DFT results

HSE06 predicts that oxygen vacancy with incorporated hydrogen near the interface between amorphous ZrO₂ and the amorphous SiO₂ beneath it (1.2 Å from interface 1 on the amorphous ZrO₂ side) (remark: one site in one model; not checked against measurements) has a binding energy (positive if bound) relative to interstitial H 4.6 Å into the amorphous ZrO2 (Fermi level at the CBM of amorphous ZrO2) of -0.92 eV.